{"formula": "A15 V3Ge", "sg": "Pm-3n", "case": "-1% uniaxial strain along [001]", "xc": "hybrid DFT (HSE06)", "density of states within about 0.2 eV of the Fermi level [states/eV per atom]": 0.809, "energy relative to the unstrained cell [meV/atom]": -1.329, "uniaxial stress, positive in tension [GPa]": -0.805}